{"formula": "low quartz (silica)", "case": "Mg in an interstitial position", "xc": "DFT-r2SCAN", "Bader charge of the Mg atom (defect charge +2) [e]": 1.78, "Bader charge of the Mg atom (defect charge 0) [e]": 1.77}
{"formula": "MgF₂(110)", "case": "top Mg atom (originally bonded to 5 F) carrying 2 HCOO (the surface has 2 F fewer), 1.58 nm² cell", "xc": "r2SCAN+rVV10", "remark": "a state may be metastable", "Bader charge of the Mg atom [e]": 1.79, "total Bader charge of the ligands [e]": -1.75, "outward displacement of the Mg atom [Å]": 0.13, "length of the Mg atom's shortest bond to the surface [Å]": 1.99, "number of the Mg atom's remaining bonds to the surface": 4}
{"formula": "cubic calcium fluoride", "sg": "Fm3̄m, no. 225", "case": "Mg in an interstitial position", "xc": "DFT-r2SCAN", "remark": "this charge state isn't settled", "Bader charge of the Mg atom (defect charge -2) [e]": -0.58}
{"formula": "ferroelectric lithium niobate", "sg": "R3c, no. 161", "case": "substitutional Mg impurity at the Nb site", "xc": "DFT-r2SCAN", "remark": "this charge state isn't settled", "Bader charge of the Mg atom (defect charge +3) [e]": 1.75}
{"formula": "clean MgO(100) slab", "case": "top Mg atom (originally bonded to 5 O) carrying 2 Cl and 1 CO (the surface has 2 H on its O atoms), 1.41 nm² cell", "xc": "r2SCAN+rVV10", "remark": "a state may be metastable", "Bader charge of the Mg atom [e]": 1.73, "total Bader charge of the ligands [e]": -1.74, "outward displacement of the Mg atom [Å]": 1.41, "length of the Mg atom's shortest bond to the surface [Å]": 2.00, "number of the Mg atom's remaining bonds to the surface": 2}
{"formula": "zinc-blende aluminum phosphide", "case": "substitutional Mg impurity at the Al site", "xc": "DFT-r2SCAN", "Bader charge of the Mg atom (defect charge -1) [e]": 1.61}
{"formula": "2H-molybdenum diselenide", "case": "Mg in an interstitial position", "xc": "r2SCAN+rVV10", "Bader charge of the Mg atom (defect charge +2) [e]": 1.67, "Bader charge of the Mg atom (defect charge +1) [e]": 1.64, "Bader charge of the Mg atom (defect charge 0) [e]": 1.60}
{"formula": "zinc-blende gallium antimonide", "case": "substitutional Mg impurity at the Ga site", "xc": "r2SCAN+rVV10", "Bader charge of the Mg atom (defect charge -1) [e]": 1.54}
{"formula": "orthorhombic perovskite lead zirconate", "sg": "Pbam, no. 55", "case": "substitutional Mg impurity at the Zr site", "xc": "DFT-r2SCAN", "remark": "this charge state isn't settled", "Bader charge of the Mg atom (defect charge 0) [e]": 1.76, "Bader charge of the Mg atom (defect charge -2) [e]": 1.76}
{"formula": "bixbyite In2O3", "sg": "Ia-3", "case": "Mg on In's site, on the 24d site with 6 O neighbours at a mean 2.19 Å", "xc": "DFT-r2SCAN", "remark": "this charge state isn't settled", "Bader charge of the Mg atom (defect charge +1) [e]": 1.76, "Bader charge of the Mg atom (defect charge -1) [e]": 1.76}
{"formula": "orthorhombic hafnium oxide", "sg": "Pca2₁, no. 29", "case": "Mg in an interstitial position", "xc": "DFT-r2SCAN", "remark": "this charge state isn't settled", "Bader charge of the Mg atom (defect charge -2) [e]": 1.67}